Q: What does r2SCAN+rVV10 give for NbSe2 (0001) (P6_3/mmc) deposited on Co (0001) (P6_3/mmc)?
A: The minimum interfacial distance is 2.35 angstrom.

Q: What does r2SCAN+rVV10 give for YPd3 (100) (Pm-3m) deposited on ZrSiO4 (110) (I4_1/amd)?
A: The minimum interfacial distance is 2.18 angstrom and the interfacial dipole energy is -0.511 eV.

Q: What does r2SCAN+rVV10 give for Pnma IrGe(001) on P-4m2 Ga2AsP(001) [zincblende (100)]?
A: The minimum interfacial distance is 2.36 angstrom and the interfacial dipole energy is 0.0924 eV.

Task: estimate the r2SCAN+rVV10 result for Au (111) (Fm-3m) deposited on SrZnF4 (101) (I4_1/a).
Answer: minimum interfacial distance 2.43 angstrom and interfacial dipole energy -0.623 eV

Q: What does r2SCAN+rVV10 give for P63/mmc PtSb(10-10) on Ia-3 La2O3(110)?
A: The minimum interfacial distance is 2.01 angstrom and the interfacial dipole energy is 2.58 eV.

Q: What does r2SCAN+rVV10 give for Im-3m Mo(100) on I41/amd YPO4(110)?
A: The minimum interfacial distance is 2.18 angstrom and the interfacial dipole energy is 0.292 eV.

Task: estimate the r2SCAN+rVV10 result for MoO3 (100) (Pnma) deposited on Si (100) (Fd-3m), fit 2.
Answer: minimum interfacial distance 1.72 angstrom and interfacial dipole energy 1.44 eV

Q: What does r2SCAN+rVV10 give for Pb (111) (Fm-3m) deposited on KYS2 (0001) (R-3m), fit 2?
A: The minimum interfacial distance is 3.53 angstrom and the interfacial dipole energy is 1.68 eV.